Ca₃SbCl₃ (Pm-3m) | GGA-PBEsol | C44: 15.92 GPa | Poisson's ratio from the Hill-averaged bulk and shear moduli: 0.237 | polycrystalline longitudinal elastic wave velocity v_l: 4.801 km/s | transverse elastic wave velocity in the polycrystal: 2.818 km/s | Debye temperature Θ_D from the average sound velocity: 302.1 K